First-principles data

We ran harmonic transition-state theory on rev-vdW-DF2 on the dissociation step O2(a) → 2 O(a) on Ir(211) bearing an adlayer of 1.6 EtCp per square nanometre (A = 1.82 nm²) (remark: this method missed its lab check on clean surfaces' barriers; no saddle was found on the path; may be too fast, as any rise to the separated fragments isn't counted) and found that its lg(k_rev/s⁻¹) at 300 °C, site-normalised, unit coverages is -10.3.